[r²SCAN+U, by a search for non-collinear orders] NaLi2MnAl3O7 (No. 160): net magnetic moment (non-collinear calculation) = 0.00 μB per formula unit
[r²SCAN+U, by a search for non-collinear orders] Li3MnAl2NbO7 (No. 160): net magnetic moment (non-collinear calculation) = 0.00 μB per formula unit
[r²SCAN+U, by a search for non-collinear orders] Cu3MnO4 (P-43m): net magnetic moment (non-collinear calculation) = 2.00 μB per formula unit
[r²SCAN+U, by a search for non-collinear orders] MnO (Pm-3n): net magnetic moment (non-collinear calculation) = 0.00 μB per formula unit
[LDA, by a search for non-collinear orders] MnIrSi (No. 62): net magnetic moment (non-collinear calculation) = 0.00 μB per formula unit
[r²SCAN+U, by a search for non-collinear orders] Fe2Ti2O7 (No. 8): net magnetic moment (non-collinear calculation) = 0.00 μB per formula unit
[r²SCAN+U, by a search for non-collinear orders] bixbyite-type Fe2O3: net magnetic moment (non-collinear calculation) = 0.00 μB per formula unit
[r²SCAN+U, by a search for non-collinear orders] Fe3ScRh2O9 (No. 193): net magnetic moment (non-collinear calculation) = 0.00 μB per formula unit
[r²SCAN+U, by a search for non-collinear orders] LaCuO3 (No. 227): net magnetic moment (non-collinear calculation) = 0.00 μB per formula unit
[r²SCAN+rVV10, by a search for non-collinear orders] MnS (No. 164): net magnetic moment (non-collinear calculation) = 0.00 μB per formula unit
[r²SCAN+U, by a search for non-collinear orders] CaCu3GeTc3O12 (No. 148): net magnetic moment (non-collinear calculation) = 0.99 μB per formula unit
[r²SCAN+U+rVV10, by a search for non-collinear orders] FeOBr (Pmmn): net magnetic moment (non-collinear calculation) = 0.00 μB per formula unit